Computed values

orthorhombic PtSi (Pnma), neutral Si-on-Pt antisite, 32-atom cell, Pt-rich
functional: SevenNet-l3i5 (machine-learned potential)
ΔE_f: 3.39 eV

ordered Sn₀.₂₅Si₀.₂₅Ge₀.₅O₂ (Immm)
functional: PBE+D3(BJ)
directionally averaged hole effective mass (harmonic mean): 1.359 m_0